Pb4SnS3Se2 (No. 139) / WC (remark: doubtful: the gap is so narrow that the bands may be crossed or inverted) / computed energy gap 0.07 eV
C14H14N4O6 (No. 2), -2.4% axial strain in the [010] direction / HSE06+D3 / computed energy gap 3.63 eV